Compound	Space group	Theory	Remark	net magnetization [μB per atom]
TlMoF4	I41md	r²SCAN+U	-	0.00
Rb2ZrF6 (rubidium hexafluorozirconate)	P-3m1	r²SCAN0	-	0.00
Pt3Sc2S6	C2/m	r²SCAN+D4	-	0.00
FeSi(PO4)2	C2/m	r²SCAN+U	-	0.00
Tl2MnF6	F-43m	PBE+U	-	0.00
K3BeF5	I4/mcm	r²SCAN+rVV10	-	0.00
MgMnGe	P-62m	r²SCAN	-	0.00
Sr4La3Sb4Cl6	R-3m	r²SCAN	-	0.00
PaTi2Si2C	P4/mmm	r²SCAN	-	0.00
Sc2O(OH)2Br2·H2O	P-1	r²SCAN+rVV10	-	0.00
Rb2VRh3As4	Cmme	r²SCAN+rVV10	the magnetic order is undecided	0.00
Dy2Rh2Sn	P4/mbm	GGA-PBE	4f moments left out	0.00